Compound	Space group	Method	Result
Ga2SiO4F2	Pnma	DFT (r2SCAN)	electron band mass 0.41 m₀
Tb3MnB7	Cmcm	DFT (r2SCAN)	stiffness matrix element C11 328 GPa; stiffness matrix element C12 83.4 GPa; stiffness matrix element C13 72.2 GPa; stiffness matrix element C22 319 GPa; stiffness matrix element C23 77.3 GPa; stiffness matrix element C33 357 GPa